DFT results

AuCu3-type In₃Y (space group Pm3̄m, cubic), r2SCAN structure by HSE06 + Boltzmann transport with a constant mean free path (remark: the same calculation in r2SCAN missed its lab check) => ordinary low-field Hall coefficient R_H at 295 K (negative for electrons) -0.967 ×10⁻¹⁰ m³/C
ZnCl_ads + H_ads → Zn_ads + HCl_ads on the (110) surface of tungsten by rev-vdW-DF2 (remark: this method puts whole depositions too far uphill) => energy change of the surface reaction, each species adsorbed on its own 1.85 eV
gas-phase fragmentation of precursor ion [CH₂FBr]⁻ (a loose complex) to product ion [CHFBr]⁻ by neutral loss of H by ωB97M-V//ωB97X-D3(BJ) (remark: not checked against measurements) => ΔE_diss(0 K) 3.47 eV
fcc calcium metal by PBEsol + Boltzmann transport with electron-phonon scattering (remark: the same calculation in r2SCAN missed its lab check on Hall coefficients for a constant mean free path) => ordinary low-field Hall coefficient R_H at 295 K (negative for electrons) -2.34 ×10⁻¹⁰ m³/C, 295 K carrier Hall mobility (phonon scattering only) 24 cm²/Vs
ScNiSn (space group P-62m), r2SCAN structure by DFT-r2SCAN => G/A (ballistic) across (0001) 0.525 ×10¹⁵ S/m², G/A (ballistic) across (101̄0) 0.0896 ×10¹⁵ S/m², G/A (ballistic) across (112̄0) 0.0869 ×10¹⁵ S/m², G/A (ballistic) across (101̄1) 0.457 ×10¹⁵ S/m²
gas-phase protolysis MoH2Cp2 + HCOOH → MoH(HCOO)Cp2 + H2 by ωB97X-D3(BJ) => entropy of activation at 298 K with respect to the free reactants (singlet channel, 1 bar standard state) -155.3 J/(mol K), vibrational zero-point component of Δ‡H on the singlet PES referenced to the separated reactants -10.8 kJ mol⁻¹
polar Pca2₁ ZrO₂ containing Gd on 6.25% of cation sites together with compensating O-site vacancies on 1.56% of O sites, (001) film at +1% biaxial strain, one quasi-random Zr30Gd2O63 cell, single domain, axis 1 the long one and 3 along the polarization as counted from fluorite by DFT-PBEsol (remark: not checked against measurements) => elastic tensor component C11 309 GPa, elastic tensor component C22 353 GPa, elastic tensor component C33 351 GPa, elastic tensor component C23 121 GPa, elastic tensor component C13 103 GPa, elastic tensor component C12 118 GPa
ionizing electron–TaCl₄(O₂CH) collision in the gas phase that yields the TaCl₄ cation, a neutral O₂CH fragment and 2 free electrons by B2GP-PLYP-D3(BJ)//ωB97X-D3(BJ) (remark: not checked against measurements) => minimum energy thermochemically required for the reaction at 0 K 11.55 eV
β-ZrF₄ (1̄11) surface, reaction ZrCl2* + 2 F* → Zr vacancy + ZrF2Cl2(g) at a top Zr atom (originally bonded to 6 F), 1.80 nm² cell by HSE06-D3(BJ)//r2SCAN+rVV10 (remark: not checked against measurements) => E_des(etch product) 2.16 eV
InCl₃ adsorbed on OH-terminated amorphous InGaZnO₄ (6.9 OH nm⁻²), coverage 0.86 per nm², intact by RPBE-D3//r2SCAN+rVV10 (remark: not checked against measurements; partly dissociated, with a bond stretched by over 18%; one small patch, and a learned potential made the glass; counts from the monomer, though the vapour can be largely dimers; the surface is metastable, as it has a lower form; a bond of the surface opens) => E_ads (negative for stable adsorption) -2.19 eV
Langmuir–Hinshelwood reaction AlH(CH₃)₂* + Ti(N(CH₃)₂)2Cl₂* → AlH(CH₃)₂Cl* + Ti(N(CH₃)₂)2Cl* on the Al-terminated (110) facet of γ-phase TiAl by optB88-vdW//rev-vdW-DF2 (remark: this method puts whole depositions too far uphill; a bond is so stretched that an adsorbate may be little more than its pieces) => energy change of the surface reaction, each species adsorbed on its own 0.15 eV
clean C54-TiSi₂(001), reaction Hf(NMe2)4 → C8H23HfN4* + H* (by C-H scission; Hf(NMe2)4 = tetrakis(dimethylamido)hafnium) at a full inhibitor layer of 3-hexyne (bound by hexyne → C6H9* + H*; 2.6 per nm²), less one molecule per cell,, 1.57 nm² cell by rev-vdW-DF2//r2SCAN+rVV10 (remark: not checked against measurements; from a constrained structure, not a true saddle; the slab has a lower form) => TS energy relative to separated reactants -0.44 eV, energy barrier with respect to the adsorbed state 1.20 eV, TS energy on the inhibited surface relative to that on the uninhibited surface, each at its best site 1.81 eV
α-TeO2 (space group P41212), Y on Te's site, with the pure elements as reservoirs by DFT-HSE06 (remark: a hybrid suits this metal reservoir poorly; not checked against measurements) => defect formation enthalpy with the Fermi energy at midgap -7.05 eV, stable charge state q at midgap E_F -1 e, defect formation energy of the -1 charge state for E_F at the valence band edge -4.95 eV
Cu grown pseudomorphically on Ni(110) by DFT-PBEsol (remark: the same calculation in r2SCAN+rVV10 missed its lab check on wetting) => energy per atom to add ML 2, referenced to strain-free bulk metal -0.03 eV, ΔE_bury per atom (first ML beneath one substrate layer) 0.43 eV
CCHCCHCHCHCO(ads) → CCHCHCHCCHC(ads) + O(ads) on the Rh(111) surface by optB88-vdW//rev-vdW-DF2 (remark: not checked against measurements) => energy change of the surface reaction, each species adsorbed on its own -0.10 eV
InAl7N8 (space group Cm), Ag on Al's site, an ordered alloy, on the 2a site with 4 N neighbours at a mean 1.91 Å by DFT-HSE06 => zero-phonon line for electron capture in charge state -1 2.29 eV, lattice relaxation energy for electron capture by the -1 charge state 0.60 eV, mean phonon energy of the q → q − 1 electron-capture transition with q = -1 75 meV, Huang–Rhys factor S (lower bound, electron capture, q = -1) 8.0, classical energy barrier to non-radiative electron capture by the defect in charge state -1 1.21 eV, luminescence peak if a centre of charge -1 captures an electron radiatively 1.70 eV
substrate-free 1L h-BN with one adsorbed Br atom by rev-vdW-DF2 (remark: the conduction band edge is a weakly bound state; such values missed their lab check) => (0/-) thermodynamic transition level below the conduction band edge 2.51 eV
polar Pca2₁ ZrO₂ containing Sc on 6.25% of cation sites together with compensating O-site vacancies on 1.56% of O sites, (111) film at +1% biaxial strain, one quasi-random Zr30Sc2O63 cell, uniform polarization reversal with the polar and spacer layers swapping roles by r2SCAN+rVV10 => V_TS per cation 34.07 Å3, calculated band gap (at the transition state) 4.23 eV
the gas-phase reaction Hf(OMe)3(OtBu) → Hf(OH)(OMe)3 + Me2C=CH2 by CCSD(T)//PBE0-D3(BJ) (remark: not checked against measurements) => ΔH^‡(298 K), single step 264.5 kJ mol⁻¹
Ruddlesden-Popper Sr4Ti3O10 with 1 La for Sr and 1 Al for Ti in 2 formula units, lowest arrangement found, stress-free, space group C2, the ideal Ruddlesden-Popper cell's axes a ≤ b by PBEsol on r2SCAN+rVV10 geometries (remark: not checked against measurements) => mean Born effective charge Z*_aa of Ti 6.80 e, average Born dynamical charge of Ti along b 6.62 e, avg. Ti Born effective charge (BEC, cc component) 5.74 e, mean Born effective charge Z*_aa of Al 3.83 e, average Born dynamical charge of Al along b 3.86 e, avg. Al Born effective charge (BEC, cc component) 3.54 e
reaction Mo(N(CH3)2)3(NH)* → Mo(N(CH3)2)3* + NH* on Mo/N-terminated β-Mo2N(001) by RPBE//rev-vdW-DF2 (remark: this method puts whole depositions too far uphill) => energy change of the surface reaction, each species adsorbed on its own -0.31 eV
MoOCl₃(ads) → MoCl₃(ads) + O(ads) on Si-terminated Mo₃Si(110) by rev-vdW-DF2 (remark: this method puts whole depositions too far uphill) => energy change of the surface reaction, each species adsorbed on its own -0.13 eV
the reaction CH3CH2OH* → CH3CHOH* + H* on Mo(110) precovered with 10.7 F per nm², 1.12 nm² cell by harmonic transition-state theory on r2SCAN+rVV10//rev-vdW-DF2 (remark: the same calculation in rev-vdW-DF2 missed its lab check on clean surfaces' barriers; the layer has a lower arrangement that the search missed; the barrier may be too high, as the path starts above the reactants' lowest state; the layer rearranges into a higher form than its reference, and a lower one may exist) => 200 °C forward rate constant, log10(k/s⁻¹) 2.1, 300 °C forward rate constant, log10(k/s⁻¹) 3.9, 400 °C forward rate constant, log10(k/s⁻¹) 5.3
TiN (100), bare, reaction [C5H7O2]* + Ru(EtCp)2 → EtCp* + [C5H7O2]Ru(EtCp)* (Ru(EtCp)2 = bis(ethylcyclopentadienyl)ruthenium) at a full inhibitor layer of acetylacetone (enol) (bound by Hacac → C5H7O2* + ½ H2; 3.4 per nm²), less one molecule per cell,, 1.78 nm² cell by r2SCAN+rVV10 (remark: not checked against measurements; a structure isn't fully relaxed; from a constrained structure, not a true saddle; its electronic state is in doubt) => energy barrier with respect to the adsorbed state 4.70 eV
SiF₃I* → SiF₂I* + F* on Co/Si-terminated CoSi(100) by harmonic transition-state theory on r2SCAN+rVV10//rev-vdW-DF2 (remark: the same calculation in rev-vdW-DF2 missed its lab check on barriers; the path may rise further; only an estimate, as no saddle converged; the slab's lower magnetic state isn't used) => 200 °C forward rate constant, log10(k/s⁻¹) 5.0, 300 °C forward rate constant, log10(k/s⁻¹) 6.2, 400 °C forward rate constant, log10(k/s⁻¹) 7.1, log10 of the reverse reaction rate per site in s⁻¹ at unit coverages and 300 °C -2.2, log10 of the reactive sticking coefficient at 300 °C -3.0
an isolated pair of neutral In and Sn atoms, lowest electronic state found, relative to the separate atoms by scalar-relativistic PBE0 (remark: not checked against measurements) => interatomic potential at 1.4 Å 48.73 eV, interatomic potential at 1.5 Å 31.75 eV, interatomic potential at 1.6 Å 20.68 eV, interatomic potential at 1.8 Å 8.433 eV, interatomic potential at 2 Å 2.874 eV, interatomic potential at 2.2 Å 0.157 eV
Nb(110) with 4.9 Cl per nm² on its terrace, etch step *NbCl3 + *Cl → NbCl4(g) (the Nb is an adatom, and takes Cl from the terrace), 1.23 nm² cell by r2SCAN+rVV10 (remark: not checked against measurements; the open-shell product is less sure) => reaction energy to the separated products 5.50 eV, energy of the desorbed gaseous product relative to its adsorbed state 5.12 eV, desorption energy of the gaseous product from its lowest adsorbed form found 5.52 eV
amorphous In₂O₃, In atom (bonded to 6 O at 2.14 to 2.28 Å), defect-free, quenched sample 3 by r2SCAN with semicore states (remark: such values missed their lab check, which had only other elements; a learned potential made the glass) => indium-115 quadrupolar coupling C_Q 139 MHz
SiO2 on Si(001) under 1.5% biaxial tension, O atom (bonded to 2 Si at 1.60 to 1.62 Å with an angle of 149°; 4.3 Å from the defect's centre; 4.2 Å into the amorphous SiO2 from the interface) at interstitial H (charge -1; 5.3 Å into the amorphous SiO2 from the interface) in a stack by DFT-HSE06 (remark: one small model of the interface) => ground-state IAO charge of O -0.93 e
gaseous ZnMe(OiPr), name: isopropoxo(methyl)zinc by ωB97M-V//ωB97X-D3(BJ) (remark: not checked against measurements; the ion is at best metastable) => electron affinity E(optimized neutral) − E(optimized anion) -0.20 eV, anion vertical detachment energy 0.90 eV
polar Pca2₁ Hf₀.₅Zr₀.₅O₂ containing Sc on 6.25% of cation sites together with compensating O-site vacancies on 1.56% of O sites, clamped to the polar phase's (111) plane at 0% biaxial strain, in its own lowest orientation, one quasi-random Hf15Zr15Sc2O63 cell by DFT (LDA) (remark: not checked against measurements) => energy relative to the polar orthorhombic Pca2_1 film -0.2 meV per formula unit
dangling bond on a Ga atom back-bonded to two As and one O, near the interface between Al₂O₃ and GaAs(001) terminated by Ga, 0.8 Å into the GaAs from interface 1, the upper cation-terminated (001) face of GaAs against Al2O3, total charge +1, reaction: Ga-H + H on an anion → bare Ga + H2 by r2SCAN + harmonic transition-state theory (remark: one path at one site in one model; only H's modes are counted, with one too many at the saddle; no tunnelling; not checked against measurements) => forward kinetic isotope effect, k_H/k_D, at 125 °C 1.7, forward kinetic isotope effect, k_H/k_D, at 400 °C 1.2